First-principles data

amorphous InZnO_x (In/Zn = 1/2), Zn atom (bonded to 4 O; 3.45 Å from the defect) at an O vacancy with one H 2.9 Å away (charge -1; as H on metal; the missing O was bonded to 1 In and 3 Zn; the metals nearest to the vacant site are Zn at 1.5 Å, Zn at 1.6 Å, Zn at 1.9 Å, In at 2.7 Å and In at 2.9 Å) by LAK on r2SCAN geometries (remark: such values missed their lab check; a learned potential made the glass; metals trap two of the electrons, and in HSE06 such forms are almost never as stable as charge +1) → quadrupole coupling C_Q of ⁶⁷Zn -11.2 MHz